Simulation summary

NbNiPt5 (P4/mmm, No. 123) by r2SCAN -> average imaginary part of the interband relative permittivity (800–2500 nm) 33
HoNiGa (Pnma, No. 62) by r2SCAN -> elastic constant C11 146 GPa, elastic constant C12 49.2 GPa, elastic constant C13 79.9 GPa, elastic constant C22 175 GPa, elastic constant C23 104 GPa, elastic constant C33 146 GPa
Sc4Ir3Pd (P4/mmm, No. 123) by r2SCAN -> Sc 3d partial density of states at the Fermi level per eV per Sc atom 0.25, Ir 5d partial density of states at the Fermi level per eV per Ir atom 0.15, Pd 4d partial density of states at the Fermi level per eV per Pd atom 0.16
LaCu10In (Pmmm, No. 47) by r2SCAN -> V_zz(La) 7.63 ×10²¹ V/m², EFG asymmetry parameter η at the La site 0.06, abs(C_Q) for La 38.0 MHz, highest ν_NQR(La) 8.14 MHz, V_zz(In) 12.3 ×10²¹ V/m², EFG asymmetry parameter η at the In site 0.14
K3Na3CrBr8 (C2/m, No. 12) by r2SCAN+U+rVV10 -> calculated bandgap 1.37 eV
Mg5In6 (C2/m, No. 12) by r2SCAN -> interband part of Im ε(ω) at a photon energy of 0.5 eV 188, interband part of Im ε(ω) at a photon energy of 0.75 eV 100, interband part of Im ε(ω) at a photon energy of 1 eV 62, interband part of Im ε(ω) at a photon energy of 1.25 eV 40, interband part of Im ε(ω) at a photon energy of 1.5 eV 31, interband part of Im ε(ω) at a photon energy of 2 eV 19
Ni2S (C2/c, No. 15) by r2SCAN -> wavelength of the reflectance dip 690 nm, reflectance at the dip 51 %
Ti6Ir2In (C2/m, No. 12) by r2SCAN -> (ρλ)_max (worst transport axis) 34.5 ×10⁻¹⁶ Ω m²